Calculated properties

Formula & Space group & Method & Formation energy [eV per atom] \\
\hline
AgO5Te2 & C2/c, #15 & rev-vdW-DF2 & -0.92 \\